| compound | space group | case | theory | result |
|---|---|---|---|---|
| In4AuP2 | C2/m | - | r2SCAN | mean atomic volume 24.0 A^3/atom |
| Mo2Hf3C2N3 | R3m | P = 5 GPa | r2SCAN+SOC | computed VBM–CBM gap 0.00 eV |
| HgAgKS2 | C2/m | biaxially strained by +3% in the (010) plane | HSE06 | computed min. direct gap 1.181 eV; energy difference ΔE with respect to the unstrained lattice 3.968 meV per atom; mean in-plane stress σ∥ (positive = tensile) 0.805 GPa |
| Ta6Te | C2/c | - | r2SCAN | formation enthalpy 0.10 eV/atom |